DFT (PBEsol) run on BaSrZr2O6 (P4/mmm), -1.5% biaxial strain in the (001) plane finished: E(ε) − E(0) = 8.119 meV atom⁻¹, mean in-plane normal stress in the tension-positive convention = -6.093 GPa
PET-OMat-S (machine-learned potential) run on rock salt titanium(IV) carbide (Fm-3m), +3% biaxial strain in the (111) plane finished: E(ε) − E(0) = 26.52 meV atom⁻¹, mean in-plane normal stress in the tension-positive convention = 13.78 GPa
PET-OMAD-S (machine-learned potential) run on In4NAs3 (R3m), +2.4% biaxial strain in the (10-10) plane finished: E(ε) − E(0) = 8.853 meV atom⁻¹, mean in-plane normal stress in the tension-positive convention = 2.355 GPa
SevenNet-0 (machine-learned potential) run on Li2NiIn (F-43m), -1.2% biaxial strain in the (111) plane finished: E(ε) − E(0) = 1.153 meV atom⁻¹, mean in-plane normal stress in the tension-positive convention = -0.985 GPa
PET-MAD-S 1.6 (machine-learned potential) run on rock salt scandium(III) nitride, +2.4% biaxial strain in the (001) plane finished: E(ε) − E(0) = 17.06 meV atom⁻¹, mean in-plane normal stress in the tension-positive convention = 9.552 GPa
EAM (force field) run on W3Mo3Co7 (R3m), +2% uniaxial strain along [0001] finished: E(ε) − E(0) = 3.724 meV atom⁻¹, tension-positive uniaxial stress = 4.329 GPa
Stillinger-Weber (force field) run on CdZnS2 (R3m), -2% biaxial strain in the (0001) plane finished: E(ε) − E(0) = 8.533 meV atom⁻¹, mean in-plane normal stress in the tension-positive convention = -3.044 GPa
bond-order (force field) run on cinnabar-type cadmium(II) telluride, +3% biaxial strain in the (10-10) plane finished: E(ε) − E(0) = 10.10 meV atom⁻¹, mean in-plane normal stress in the tension-positive convention = 1.736 GPa
DFT (PBEsol) run on GaAlAsSb (P3m1), -1% biaxial strain in the (0001) plane finished: E(ε) − E(0) = 2.442 meV atom⁻¹, mean in-plane normal stress in the tension-positive convention = -1.460 GPa
SCC-DFTB (tight binding) run on fcc metallic silver, +1.2% uniaxial strain along [110] finished: E(ε) − E(0) = 0.395 meV atom⁻¹, tension-positive uniaxial stress = 0.567 GPa
MACE-MPA-0 (machine-learned potential) run on CdZnSn2O6 (R3), +1.5% uniaxial strain along [0001] finished: E(ε) − E(0) = 1.144 meV atom⁻¹, tension-positive uniaxial stress = 1.918 GPa
PET-MAD-S 1.6 (machine-learned potential) run on Pb2ZrGeN4 (Cm), -3% biaxial strain in the (100) plane finished: E(ε) − E(0) = 13.47 meV atom⁻¹, mean in-plane normal stress in the tension-positive convention = -4.450 GPa
PET-MAD-S 1.6 (machine-learned potential) run on WMo3 (R-3m), +2.4% uniaxial strain along [1-100], other dimensions held finished: E(ε) − E(0) = 9.271 meV atom⁻¹, tension-positive uniaxial stress = 7.617 GPa
PET-OMat-S (machine-learned potential) run on LaRh3 (R-3m), +1% uniaxial strain along [11-20] finished: E(ε) − E(0) = 0.624 meV atom⁻¹, tension-positive uniaxial stress = 1.125 GPa
PET-OMat-S+D3(BJ) (machine-learned potential) run on HfZr2TiO8 (Cm), -0.75% biaxial strain in the (010) plane finished: E(ε) − E(0) = 1.623 meV atom⁻¹, mean in-plane normal stress in the tension-positive convention = -2.579 GPa
GFN1-xTB (tight binding) run on Pb4SSeTe2 (Pmm2), -0.8% biaxial strain in the (001) plane finished: E(ε) − E(0) = 1.625 meV atom⁻¹, mean in-plane normal stress in the tension-positive convention = -1.169 GPa
DFT-LDA run on In2PAs (P3m1), +3% biaxial strain in the (0001) plane, other dimensions held finished: E(ε) − E(0) = 20.89 meV atom⁻¹, mean in-plane normal stress in the tension-positive convention = 4.030 GPa
PET-OMat-S (machine-learned potential) run on scandium orthoniobate (Cmmm), +3% uniaxial strain along [010] finished: E(ε) − E(0) = 7.547 meV atom⁻¹, tension-positive uniaxial stress = 6.272 GPa
CHGNet 0.3.0 (machine-learned potential) run on Hf3Si3N8 (R3), +1.5% uniaxial strain along [1-100] finished: E(ε) − E(0) = 1.440 meV atom⁻¹, tension-positive uniaxial stress = 2.287 GPa
r2SCAN meta-GGA run on In5P3As2 (Cm), +2.4% uniaxial strain along [010], other dimensions held finished: E(ε) − E(0) = 5.305 meV atom⁻¹, tension-positive uniaxial stress = 2.590 GPa
PET-MAD-S 1.6+D3(BJ) (machine-learned potential) run on Ga4AlAsPSb3 (Cm), +1.5% uniaxial strain along [001] finished: E(ε) − E(0) = 1.898 meV atom⁻¹, tension-positive uniaxial stress = 1.619 GPa
PET-OMat-S (machine-learned potential) run on Pt5Al3 (Pbam), -2.4% biaxial strain in the (001) plane finished: E(ε) − E(0) = 12.94 meV atom⁻¹, mean in-plane normal stress in the tension-positive convention = -5.935 GPa
DFT (PBEsol) run on TaNbO5 (Pm), +2% biaxial strain in the (001) plane, other dimensions held finished: E(ε) − E(0) = 17.41 meV atom⁻¹, mean in-plane normal stress in the tension-positive convention = 10.20 GPa
PET-OMat-S (machine-learned potential) run on TiHf (Pmm2), +2% uniaxial strain along [100] finished: E(ε) − E(0) = 3.624 meV atom⁻¹, tension-positive uniaxial stress = 2.978 GPa